Calculated properties

formula, case, functional, remark, result
clean (111) surface of platinum, "surface Pt atom (bonded to 9 Pt, and to C and Mo of the adsorbate; 0.1 Å above the adsorbate-free surface's top heavy atom) beside the adsorbed product of the step Mo(CO)6 → Mo(CO)5* + CO*, coverage 0.94 per nm²", PBEsol ΔSCF on r2SCAN+rVV10 geometries, "its lab check passed, but had no case like this; the program warned about the relaxation's electronic state; the product may have lower forms", "Pt 4f7/2 binding energy (referenced to the Fermi level, calibrated to one measured line) 71.47 eV; Pt 4f7/2 CLS relative to the substrate component 0.41 eV"
gaseous bis(acetylacetonato)platinum (Pt(acac)2), "Pt atom (bonded to 4 O), isolated molecule", PBEsol ΔSCF on r2SCAN+rVV10 geometries, "its lab check passed, but lacked some of these elements; its calibration, in a metal, may not carry over; less sure for a transition metal in a compound", "Pt 4f7/2 binding energy (referenced to the vacuum level, calibrated to one measured line) 78.05 eV"